CuIn (Cmcm)
functional: r2SCAN meta-GGA
mean Bader charge (Cu): -0.33 e
mean Bader charge (In): 0.33 e

orthorhombic AgCs2I (Cmcm)
functional: r2SCAN+rVV10
mean Bader charge (Cs): 0.74 e
mean Bader charge (Ag): -0.67 e
mean Bader charge (I): -0.81 e

monoclinic MoTmO4Cl (C2/m)
functional: r2SCAN meta-GGA
mean Bader charge (Tm): 2.28 e
mean Bader charge (Mo): 2.78 e
mean Bader charge (O): -1.08 e
mean Bader charge (Cl): -0.74 e

tetragonal Al3Pd12Sb (P4/mmm)
functional: r2SCAN meta-GGA
mean Bader charge (Pd): -0.49 e
mean Bader charge (Al): 1.73 e
mean Bader charge (Sb): 0.68 e